First-principles data

(211) CuAl2 surface (space group I4/mcm), outer planes as cut: Cu/Al/Al/Al at depths of 0.0/0.2/0.5/0.7 Å, axes: 6.0 × 6.0 × 4.9 Å
functional: r²SCAN+rVV10//rev-vdW-DF2
remark: not checked against measurements
work function: 4.2 eV